* InGaZnO4 (P2/m), (W_In + Mg_Zn) complex, Ga and Zn ordered in rows, charge +2, spin 1/2, on the In site with 6 O at a mean 2.19 Å, about C1 symmetry, nucleus: O with 1 W at 2.01 Å, 1 Zn at 2.06 Å and 2 In at 2.22 to 2.24 Å, 2.01 Å from the atom with the most spin, the lower in isotropic coupling's size of 2 such: PBEsol on HSE06 geometries (remark: sensitive to the k-mesh) a_iso(¹⁷O) -9.50 MHz, anisotropic ¹⁷O hyperfine coupling constant b (A∥ = a + 2b) -3.93 MHz, C_Q(¹⁷O) -0.60 MHz, site spin magnetisation (Voronoi-cell integration) 0.040 electrons
* amorphous oxide of Ga and Zn in the atomic ratio 5:1, Ga atom (neighbours O at 1.81, 1.82, 1.82 and 1.93 Å; nearest metal Ga at 2.87 Å; 3.09 Å from the defect) at an O vacancy with one H 2.2 Å away (charge 0; as H on metal; the missing O was bonded to 2 Ga and 1 Zn; the metals nearest to the vacant site are Ga at 1.8 Å, Ga at 2.0 Å, Zn at 2.4 Å, Ga at 3.1 Å and Ga at 3.1 Å): r2SCAN (remark: a learned potential made the glass; this form is never the stable one in HSE06) N_s↑ − N_s↓ in the atom's PAW sphere -0.002 electrons, α minus β p-electron population in the atom's PAW sphere -0.003 electrons, d-orbital spin population in the atom's PAW sphere 0.000 electrons
* Al/F co-substituted polar orthorhombic Hf0.5Zr0.5O2, Al at 6.25% of the cation sublattice and F at 3.12% of the anion sublattice, stress-free, one quasi-random Hf15Zr15Al2O62F2 cell, uniform polarization reversal through the tetragonal structure: HSE06 on r2SCAN+rVV10 geometries (remark: the tetragonal structure is distorted) computed band gap (at the transition state) 5.75 eV
* baddeleyite (ZrO2), (V_O + La_Zr) complex, charge -2, spin 1/2, on the O site with 3 Zr at a mean 2.09 Å, about C1 symmetry, nucleus: Zr with 6 O at 2.16 to 2.46 Å, with the most spin: r2SCAN on HSE06 geometries (remark: hardly checked against measurements for such a metal; much of the isotropic part may be the PAW potential's error; the isotropic part is numerically unsure by about 3 MHz; the orbital term is left out, and may be large; the isotropic part lacks core polarization; in a test radical the isotropic part was over 25% off the all-electron value) ⁹¹Zr Fermi contact term A_iso -49.4 MHz
* In (I4/mmm), body-centred tetragonal structure, in shear on (011) along [11-1], other stresses relaxed: PBEsol (remark: in r2SCAN the structure is unstable, or nearly so, even before it's strained; so low a stress is rough, and there may be a later peak; the structure may change to another form before the highest stress) true shear stress at a shear strain of 7% -0.02 GPa, true shear stress at a shear strain of 10.5% -0.05 GPa, true shear stress at a shear strain of 14% 0.09 GPa, true shear stress at a shear strain of 17.5% 0.30 GPa, true shear stress at a shear strain of 21% 0.48 GPa, true shear stress at a shear strain of 24.5% 0.59 GPa
* P42/nmc tetragonal HfO2 containing 3.12% yttrium and 3.12% phosphorus on the metal sites, stress-free, one quasi-random Hf30YPO64 cell: r2SCAN (remark: the same calculation in r2SCAN+rVV10 missed its lab check; the tetragonal cell has distorted in this method) relative energy with respect to the ferroelectric Pca2_1 phase -9.2 meV per formula unit
* amorphous mixed oxide of indium, gallium and zinc in the atomic proportions 10:1:1, O atom (bonded to 3 In and 1 Zn; 3.25 Å from the defect) at an O vacancy holding two H (charge 0; as two H on metals; the missing O was bonded to 2 In and 1 Ga; nearest metals In at 1.8 Å, In at 2.1 Å, Ga at 2.9 Å, In at 3.2 Å and In at 3.5 Å): r2SCAN (remark: not checked against measurements; a learned potential made the glass; with the core hole its sign may differ) ΔE_B(O 1s, initial state) with respect to the pristine-film O average 0.14 eV, O 1s binding energy shift in the initial-state approximation, relative to the same atom without the defect 0.11 eV
* β-Si3N4, (Mg_Si + Al_Si) complex, charge 0, spin 1/2, about C1 symmetry, nucleus: N with 2 Si at 1.73 Å and 1 Mg at 2.05 Å, with the most spin: HSE06 isotropic hyperfine parameter A_iso of ¹⁴N 21.8 MHz, ¹⁴N dipolar HFCC A_dip (A∥ = A_iso + 2A_dip) 33.7 MHz, ¹⁴N quadrupole coupling constant e²qQ/h 4.37 MHz, quadrupolar asymmetry parameter η_Q 0.67, site spin magnetisation (Voronoi-cell integration) 0.709 electrons, N_s↑ − N_s↓ in the atom's PAW sphere 0.017 electrons
* ZrC (Fm-3m), Mn_Zr center: optB86b-vdW on r2SCAN geometries (remark: not checked against measurements) defect formation energy of dissolved Mn, chemical potentials fixed by bulk Mn and bulk Zr 3.85 eV
* antipolar orthorhombic (Pbca) HfO2 with La on 6.25% of the cation sites and compensating vacancies on 1.56% of the O sites, clamped to the polar phase's (111) plane at +1% biaxial strain, in its own lowest orientation, one quasi-random Hf30La2O63 cell: HSE06 on r2SCAN+rVV10 geometries (remark: not checked against measurements) HOMO energy relative to the polar Pca2_1 film, anion-aligned -0.05 eV, anion-aligned conduction band edge, with the polar Pca21 film's conduction band edge as zero 0.19 eV
* α-cristobalite SiO2(101) with 4.9 NH2 per nm², etch step (*O)3Si(NH2) + HF(g) + HF(g) → (*O)2SiF(NH2) + *OH + HF(g) (HF breaking the Si-O back bond, with a second HF as the proton's relay), 1.63 nm² cell: HSE06-D3(BJ)//r2SCAN+rVV10 with a ωB97M-V cluster correction (remark: not checked against measurements; the surface is metastable, as it has a lower form) simultaneous adsorption energy of both reactant molecules (below zero when bound) -1.33 eV, ΔE_rxn with reactants and products at infinite separation 0.43 eV, energy change on forming the adsorbed products from the separated reactants -0.15 eV
* elementary step MoO2Br2* → MoOBr2* + O* on B-covered Mo(110) with 23.2 preadsorbed B atoms per nm², 1.12 nm² cell: RPBE//rev-vdW-DF2 (remark: a ligand has nearly left the adsorbed molecule) E_TS − E_IS, with the adsorbed reactant as initial state 0.15 eV
* bare RuO2(110), ordered monolayer of the phosphonic acid C18H39O3P (R-PO(OH)2 → RPO3H* + H*, R = octadecyl, H* on a surface anion), 5.1 molecules per nm², 2 per cell: rev-vdW-DF2 (remark: this kind of calculation missed its lab check; r2SCAN+rVV10's magnetism here may be an artefact; such changes were mostly too negative; not every molecule is bonded to the surface; protons moved, so the layer isn't quite the equation's product; without spin, though the layer may be magnetic) work function change upon coating -0.83 eV
* monolayer HfSSe on monolayer ZrS2, S-Hf-Se from the bottom, in the stacking halfway between AbC AbC and AbC BcA, sites lettered from the bottom, anions in capitals, strained to a common lattice: optB86b-vdW (remark: not checked against measurements; sensitive to the choice of valence shells) relative energy with respect to AbC AbC stacking 26.07 meV per unit cell, van der Waals gap (distance between facing atomic planes) 3.090 angstrom
* H2O(ad) → OH(ad) + H(ad) on EtCp/Ru(10-15) (EtCp precoverage 1.8 × 10¹⁴ cm⁻²), 1.69 nm² cell: RPBE//rev-vdW-DF2 (remark: any barrier to entering the layer is left out) E_a,app (from the gas-phase reactant) 0.58 eV
* OH adsorbed on bare TiC(100), coverage 0.82 per nm², intact: r2SCAN+rVV10 (remark: at best metastable, as a reacted form is lower in r2SCAN+rVV10) substrate deformation energy E_def,sub 0.76 eV, adsorbate deformation energy 0.01 eV, adsorbate-surface interaction energy relative to the deformed fragments -3.47 eV, E_ads,nl (nonlocal dispersion part of the adsorption energy) -0.08 eV, ΔZPE of adsorption 0.10 eV, harmonic wavenumber of the highest-frequency adsorbate mode 3872 cm^-1
* amorphous oxide of In and Ga in the atomic ratio 3:1, O atom (neighbours In at 2.10 Å (which has 4 O), In at 2.17 Å (4 O), In at 2.18 Å (6 O), In at 2.25 Å (7 O); 2.7 Å from the defect) at an O vacancy (charge 0; the missing O was bonded to 4 In; nearest metals In at 1.7 Å, In at 2.2 Å, In at 2.4 Å, In at 2.8 Å and In at 3.3 Å), 1 eV broadening, energy scale calibrated to ZnO's measured peak: r2SCAN with a full core hole (remark: not checked against measurements; a learned potential made the glass; it may ionize in a larger cell) cross section at the 1st of 3 maxima in the O K-edge NEXAFS spectrum 1.02 Mb, O K-edge XAS peak cross-section (peak 2 of 3) 0.80 Mb, O K-edge XAS peak height (absolute cross section, 3rd of 3 peaks) 0.63 Mb
* HfO2 (Pca21), Si on Hf's site next to Zr on Hf's site, charge +1, spin 1/2, about C1 symmetry, nucleus: O with 1 Si at 1.87 Å and 2 Hf at 2.10 to 2.23 Å, 2.22 Å from the atom with the most spin: HSE06 (remark: the electron may be partly the host's own) a_iso(¹⁷O) -52.3 MHz, anisotropic ¹⁷O hyperfine coupling constant b (A∥ = a + 2b) -43.3 MHz, C_Q(¹⁷O) -3.30 MHz, quadrupolar asymmetry parameter η_Q 0.58, site spin magnetisation (Voronoi-cell integration) 0.256 electrons, N_s↑ − N_s↓ in the atom's PAW sphere 0.008 electrons
* the first intermediate in the aqueous cleavage of the Si-O bond of Si(NH2)3-OSiH3 (a cluster model of silicon oxynitride) by water (helped by NH3), 3 further explicit waters, etchant at 1 mol/L, associative path; at this point: adduct: B3LYP-D4/C-PCM interatomic distance r(Si-O) for the bond to the departing group 1.788 angstrom
* diamond cubic Si (Fd-3m), Au on Si's site next to Sn on Si's site, charge 0, spin 1/2, about Cs symmetry, nucleus: Si with 3 Si at 2.32 to 2.37 Å and 1 Au at 2.40 Å, with the most spin, mean of 2 alike: r2SCAN on HSE06 geometries (remark: the isotropic part lacks core polarization) isotropic HFCC of ²⁹Si -89.8 MHz, axial spin-dipolar term b of the ²⁹Si A-tensor (A∥ = a_iso + 2b) -22.5 MHz
* the reactant complex of the gas-phase ligand exchange PtF6 + TiCl4 → PtClF5 + TiCl3F, triplet: ωB97X-D3(BJ) entropy minus the summed entropies of the isolated reactants, all at 1 bar and 298 K -141.4 J/(mol K), F–Ti distance for the extra bond between the two reactants 2.18 angstrom, Mayer bond order (MBO) of the additional F–Ti bond linking the reactants 0.32, net Hirshfeld charge on the first reactant moiety -0.23 e, spin density summed over the first reactant's atoms 1.00
* the reaction HF* → F* + H* on Si-terminated TaSi2(10-12) precovered with 19.6 F per nm², 1.53 nm² cell: harmonic transition-state theory on optB88-vdW//rev-vdW-DF2 (remark: the same calculation in rev-vdW-DF2 missed its lab check on clean surfaces' barriers; the layer has a lower arrangement that the search missed; the surface itself rearranges; counts from the reactant's rearranged layer; the top may be too high, as its layer is in a higher form than the reactant's; may include a further rebuilding of the surface; a lower path, on which other bonds change too, may exist) log₁₀ of the reaction probability per gas-surface collision at 300 °C, without blocking by the layer -15.6
* vitreous HfSiO4, reaction Hf-O + H2S → Hf-SH + H-O of one molecule with one Hf-O bond, at one 2 Å bond picked for a low transition state, with the attacked Hf bonded to 6 O, and the leaving O to 1 Si and 1 Hf at an angle of 164° to the bond: PBE0-D3(BJ) on r2SCAN+rVV10 geometries (remark: the same calculation in r2SCAN+rVV10 missed its lab check on reaction energies; a learned potential made the glass; other bonds change too; the search is unsure in glasses with a metal; the attacked bond doesn't fully break) reaction energy relative to the gas-phase molecule and the pristine glass (negative = exothermic) -0.73 eV
* aqueous-phase rupture of the Si–O linkage in Si(OSiH3)(OH)F-OSiH3, a cluster mimicking SiO2, by OH⁻ in the presence of N(CH3)4⁺, 3 further explicit waters, etchant at 1 mol/L, its parts already together, associative path: LC-ωPBE-D3(BJ)/SMD//B3LYP-D4 (remark: this method missed its lab check; the change with temperature is unreliable) log10 of the Eyring rate constant per bond (s⁻¹) at 80 °C and 1 M preassociated etchant 3.3